Computed values

Crystal & Space group & Method & Remark & Result \\
\hline
IrBa4 & Cmmm & r2SCAN+rVV10 & metallic, and in good metals electrons carry most of the heat & bulk over shear modulus 2.29; longitudinal sound speed 1.92 km/s; transverse sound speed 1.01 km/s; mean sound speed 1.13 km/s; Debye temperature 90 K; minimum lattice thermal conductivity 0.16 W/(m K) \\
Fe9Y2La & R-3m & r²SCAN & - & volume 16 Å³ per atom \\